We ran PBE on AlInPAs (Pmm2, No. 25) and found that its volume is 24.9 A^3/atom.
When CuPt-ordered InGaSb2 (R3m) (+1% biaxial strain in the (0001) plane) is calculated with PET-OMat-S (machine-learned potential), the volume is 33.8 A^3/atom.